Simulation summary

Within HSE, RhAs4 (P21/c) is found to have a computed bandgap energy of 0.0 eV.
Ba3FeO5 (No. 69) was studied in r2SCAN+U, where its average Bader volume per Ba atom equals 23.2 Å^3, its average Bader volume per Fe atom equals 8.9 Å^3 and its average Bader volume per O atom equals 15.4 Å^3.
Within r2SCAN+rVV10, La4AsTe2S (P2/m) is found to have an unscreened free-electron (Drude) plasma energy of 2.91 eV, a lowest principal unscreened plasma frequency of 2.28 eV, a lowest bulk plasmon energy of 10.86 eV, an absorptance averaged over the solar spectrum in the opaque limit of 58 %, a T_vis of a 10 nm film of 70 % and an energy width ΔE of the hyperbolic window of 0.16 eV.
Within r²SCAN, SrMgPdAg (No. 160) is found to have a modulus of the magnesium nuclear quadrupole coupling e²Qq/h of 11.5 MHz, a highest-frequency Mg NQR line of 3.44 MHz, a principal EFG component Vzz at the Pd site of 4.49 ×10²¹ V/m², a ηQ(Pd) of 0.00, a modulus of the palladium nuclear quadrupole coupling e²Qq/h of 71.7 MHz and a highest-frequency Pd NQR line of 21.5 MHz.